DFT results

NH-terminated TiN(111) (1 ML of NH on the sites of the next N layer), surface N atom (bonded to 3 Ti, and to Ti of the adsorbate; 0.1 Å above the adsorbate-free surface's top heavy atom) beside the adsorbed product of the step N-H* + TiF4 → N-TiF3* + HF, adsorbed at a surface density of 1.08 × 10¹⁴ per cm² / r2SCAN+rVV10 (remark: an idealized termination; the product may have lower forms) / bond length N-Ti: 2.07 Å / bond length N-Ti (to the adsorbate): 1.81 Å